Simulation summary

1. LaCo4Ga8 in I4/mmm: DFT (r2SCAN) mean Bader charge (La) 1.37 e, mean Bader charge (Co) -0.23 e, mean Bader charge (Ga) -0.05 e
2. AgCrTeO6 in Cc: DFT (r2SCAN) mean Bader charge (Ag) 1.13 e, mean Bader charge (Cr) 2.07 e, mean Bader charge (Te) 3.38 e, mean Bader charge (O) -1.10 e
3. AuSb₂Se in No. 47: DFT (r2SCAN) mean Bader charge (Au) -0.54 e, mean Bader charge (Sb) 0.60 e, mean Bader charge (Se) -0.66 e
4. Hf7Co2Sn2 in Imm2: DFT (r2SCAN) mean Bader charge (Hf) 1.05 e, mean Bader charge (Co) -2.22 e, mean Bader charge (Sn) -1.45 e
5. In₂La₂PdRh₃ in No. 156: DFT (r2SCAN) mean Bader charge (La) 1.49 e, mean Bader charge (Rh) -0.92 e, mean Bader charge (Pd) -0.79 e, mean Bader charge (In) 0.28 e
6. C₆H₄CdN₂O₄S₃ in No. 19: r²SCAN+rVV10 mean Bader charge (Cd) 1.41 e, mean Bader charge (C) 0.63 e, mean Bader charge (O) -1.25 e, mean Bader charge (N) -0.73 e, mean Bader charge (H) 0.12 e, mean Bader charge (S) 0.27 e
7. BiY₆Zn₂ in No. 71: DFT (r2SCAN) mean Bader charge (Y) 1.08 e, mean Bader charge (Zn) -2.17 e, mean Bader charge (Bi) -2.12 e
8. O₁₂P₃Ti₂V in No. 167: r²SCAN+U mean Bader charge (Ti) 2.34 e, mean Bader charge (V) 1.62 e, mean Bader charge (P) 3.91 e, mean Bader charge (O) -1.50 e